Simulation summary

compound & case & functional & remark & E$_{seg}$ relative to a substitutional site in bulk Ru (negative if bound) [eV] \\
\hline
P at the (21-31) twin boundary in hcp Ru & substituting on the most open Ru site, one solute atom per 0.93 nm² & DFT (r2SCAN) & this method missed its lab check & -1.26 \\